Computed values

| formula | system | functional | remark | initial-state shift in the 2p binding energy of one silicon atom caused by the defect centered 3.6 Å away [eV] |
|---|---|---|---|---|
| SiO$_2$ on 4H-SiC(0001) and (000-1) | C vacancy (charge -2; 1.3 Å into the 4H-SiC from the interface at the Si face (0001) of 4H-SiC; nearest its centre are Si at 1.1 Å, Si at 1.9 Å and Si at 1.9 Å) in a stack | PBEsol on HSE06 geometries | atoms' shifts narrowly missed their lab check; one small model of the interface | -0.71 |